Calculated properties

underdense amorphous InGaZnO₄ of density 5.24 g/cm³, O atom (neighbours Ga at 1.85 Å (which has 4 O), In at 2.16 Å (6 O), In at 2.24 Å (6 O), Zn at 2.30 Å (4 O); 2.74 Å from the defect) at interstitial H (charge 0; as H on metal; nearest metals Zn at 1.8 Å, In at 2.7 Å, In at 3.0 Å, Zn at 3.4 Å and Zn at 3.5 Å) | LAK on r²SCAN geometries (remark: a learned potential made the glass; this form is never the stable one in HSE06) | s contribution to the local spin moment in the PAW sphere 0.003 electrons | p component of the local spin magnetization in the PAW sphere 0.060 electrons
amorphous SiO2 with 4.1 OH per nm², reaction O-H* + AlMe3 → O-AlMe2* + CH4 (AlMe3 = trimethylaluminium) at a full inhibitor layer of bis(dimethylamino)dimethylsilane (bound by SiMe2(NMe2)2 + H* → SiC4H12N* + C2H7N; 2.1 per nm²), less one molecule per cell,, 1.45 nm² cell, gas at 10 Pa | transition-state theory on HSE06-D3(BJ)//r²SCAN+rVV10 (remark: not checked against measurements; one patch of a glass that a learned potential made; the reference layer relaxed to a lower form; the slab has a lower form; with estimated vibrations) | Arrhenius activation energy of the reaction from the adsorbed state at 250 °C 0.73 eV | lg(k/s⁻¹) for the reaction starting from the adsorbed state, 250 °C 6.1 | log10 of the backward rate constant (s⁻¹) at 250 °C -4.0 | activation energy from the local Arrhenius slope for gaseous product desorption at 250 °C 0.07 eV | 250 °C desorption rate constant of the gaseous product, as log10(k/s⁻¹) 12.2 | lg of the reactive collision probability at the surface at 250 °C -1.0
Al(N(CH₃)₂)(CH₃)* → Al(CH₃)* + N(CH₃)₂* on the Al-terminated Al₃Ti(110) surface | rev-vdW-DF2 (remark: this method puts whole depositions too far uphill) | reaction energy with each species adsorbed separately 0.24 eV
bare Cu(100), HfCl4 adsorbed, 1.01 nm² cell | r²SCAN+rVV10 | adsorption energy of the intact molecule, negative when bound -1.71 eV